Calculated properties

atomic N adsorbed on hydroxylated β-Ga2O3(010), with 5.8 terminal OH and 5.8 bridging OH per nm² (surface coverage 0.73 /nm²) was studied in rev-vdW-DF2//r²SCAN+rVV10 (remark: not checked against measurements; at best metastable, as a reacted form is lower in r2SCAN+rVV10; a bond of the surface opens), where its adsorbate binding energy Eb (more negative = stronger binding) equals -1.56 eV and its adsorption energy referenced to half a gas-phase N2 molecule equals 3.60 eV.

a pair of neutral Cu and Se atoms in vacuum (lowest-energy state found, separate α and β spatial orbitals) was studied in scalar-relativistic r²SCAN, where its net number of unpaired electrons at 2 Å equals 1.

Within harmonic transition-state theory on rev-vdW-DF2, Nb(N(CH3)2)3* → Nb(N(CH3)2)2* + N(CH3)2* on the Si-terminated NbSi2(10-12) surface (remark: this method missed its lab check on barriers; the surface itself rearranges; the barrier may be too low, as DFT didn't follow the whole path) is found to have a base-10 logarithm of the forward reaction rate constant in s⁻¹ at 200 °C of 2.8, a base-10 logarithm of the forward reaction rate constant in s⁻¹ at 300 °C of 4.6, a base-10 logarithm of the forward reaction rate constant in s⁻¹ at 400 °C of 5.8 and a log10(k_rev/s⁻¹) at 300 °C, per site at unit coverages of 1.4.

Within RPBE on rescaled r²SCAN geometries, an extra N atom in amorphous Ti42Si8N50 (mean over cells, without zero-point energy) (remark: not checked against measurements; the glass itself settled at a site, which makes this unsure; a most stable site has a host atom moved to another place, and a lower one may have been missed; exchange with the host's own atoms wasn't searched, and may be easier; for H in metallic glasses such barriers are mostly above the measured ones; a learned potential made the glass) is found to have an activation energy for diffusion Qd of 3.07 eV.

Interstitial N (N_i) diffusion in C54-TiSi2 (path: the lowest for long-range travel along one line) was studied in RPBE (remark: a rival form or path lies close; not checked against measurements), where its volume of migration, defined as +∂Em/∂p equals -0.1 Å3, its strain derivative of the migration barrier for biaxial strain in the (001) plane (tensile positive) equals -43 meV/% and its dE_m/dε (uniaxial stress ∥ [100], tensile ε > 0) equals -33 meV/%.

A complex of Cu incorporated on the Zn sublattice and F incorporated on the O sublattice (Cu_Zn–F_O) in ZnO (zinc oxide) (charge +1, spin 1/2, about Cs symmetry, nucleus: Zn with 4 O at 1.96 to 2.00 Å, 3.1 Å from the atom with the most spin, mean of 2 alike) was studied in r²SCAN on HSE06 geometries, where its ⁶⁷Zn quadrupolar coupling constant CQ equals 4.71 MHz and its Voronoi spin population of the atom equals 0.002 electrons.

Within r2SCAN, an O atom (bonded to 2 In and 1 Ga; 2.89 Å from the defect) at interstitial H (charge +1; as a hydroxyl; nearest metals Zn at 2.4 Å, Zn at 2.5 Å, In at 2.8 Å, Ga at 3.0 Å and In at 3.1 Å) in amorphous In-Ga-Zn-O (In:Ga:Zn = 2:1:2) (remark: not checked against measurements; a learned potential made the glass; without the cell's charged background, about 0.2 eV higher per unit of positive charge; with the core hole its sign may differ) is found to have an O 1s binding energy shift in the initial-state approximation, relative to the O mean in the pristine film of 0.10 eV and an O 1s binding energy shift without final-state effects, relative to the same atom in the absence of the defect of 0.27 eV.

Within HSE06-D3(BJ)//r²SCAN+rVV10, the reaction SiH2Cl2(g) → SiHCl2* + H* (dissociative adsorption; SiHCl2 goes to the Sn atom and H to the Ge atom) at neighbouring atoms of two dimers in one row (bare Ge and bare Sn) on clean Ge(001)-2×1 (2.56 nm² cell) (remark: not checked against measurements) is found to have a pre-reaction adsorption energy, negative when bound of -0.56 eV and an energy of reaction, from isolated reactants to product of -1.14 eV.